Within r²SCAN+rVV10, a free-standing (-111) film of 6 cation layers cut from monoclinic (P21/c) HfO2 (bare, doped with 1 Al for Hf and 1 interstitial H per 44 Å² cell, dopants in the outermost cation layer) (remark: this method missed its lab check) is found to have a segregation energy from the film's middle (negative if favorable) of -1.322 eV per Al.